Simulation summary

Task: estimate the GGA-PBEsol result for the Ti-Nb-W-Co compound Ti<sub>2</sub>NbWCo<sub>8</sub> (Pmm2, no. 25).
Answer: volume 11.8 Å³ per atom

Q: What does PET-MAD-S 1.6+D3(BJ) (machine-learned potential) give for ordered Sn<sub>0.5</sub>Ge<sub>0.5</sub>O<sub>2</sub> (Cmmm, no. 65) (+1.6% uniaxial strain along [100])?
A: The energy relative to the unstrained cell is 3.100 meV/atom and the uniaxial stress, positive in tension is 5.768 GPa.

Task: estimate the GGA-PBEsol result for cubic PZO (Pm-3m, no. 221) (started as Pmmm).
Answer: energy relative to the P4mm structure 36.86 meV/atom

Task: estimate the SevenNet-0 (machine-learned potential) result for Hf2GeO6 (Immm).
Answer: lowest optical phonon at the zone centre (negative if imaginary) -232.7 cm⁻¹